According to PBEsol, the band of the symmetric C-H stretch of CH3 bonded to O (the higher in wavenumber of 2 such; one mode per cell) at the reacting site after the step O-H* + O-Hf(OMe)3* → (O)2Hf(OMe)2* + MeOH (earlier: Hf(OMe)4 monomer binds at O-H and loses OMe as MeOH) on amorphous SiO2 with 4.1 OH per nm² (1.5 nm² cell) (remark: one small patch, and a learned potential made the glass; the product may have lower forms) has a mean bond length ⟨r⟩ of the stretching bonds of 1.105 angstrom.